{"compound": "FeSi-type manganese monosilicide", "method": "r2SCAN with the RPA's correction", "mean energy of a set of vacancies with the RPA's correction [eV]": 1.74}
{"compound": "Ti2TaSi2", "space_group": "P4/mbm", "method": "r2SCAN with the RPA's correction", "mean energy of a set of vacancies with the RPA's correction [eV]": 2.94}
{"compound": "Zr7Te", "space_group": "Fm-3m", "method": "r2SCAN with the RPA's correction", "mean energy of a set of vacancies with the RPA's correction [eV]": 2.13}
{"compound": "YRh2Si2", "space_group": "I4/mmm", "method": "r2SCAN with the RPA's correction", "mean energy of a set of vacancies with the RPA's correction [eV]": 2.26}
{"compound": "B2 NiAl", "space_group": "Pm-3m", "method": "r2SCAN with the RPA's correction", "mean energy of a set of vacancies with the RPA's correction [eV]": 1.06}
{"compound": "WMo", "space_group": "Fd-3m", "method": "r2SCAN with the RPA's correction", "mean energy of a set of vacancies with the RPA's correction [eV]": 3.64}
{"compound": "CsCl-type YAg", "method": "r2SCAN with the RPA's correction", "mean energy of a set of vacancies with the RPA's correction [eV]": 1.50}
{"compound": "Pd2Cu", "space_group": "I4/mmm", "method": "r2SCAN with the RPA's correction", "mean energy of a set of vacancies with the RPA's correction [eV]": 1.57}
{"compound": "ScFe6Ge6", "space_group": "P6/mmm", "method": "r2SCAN with the RPA's correction", "mean energy of a set of vacancies with the RPA's correction [eV]": 1.62}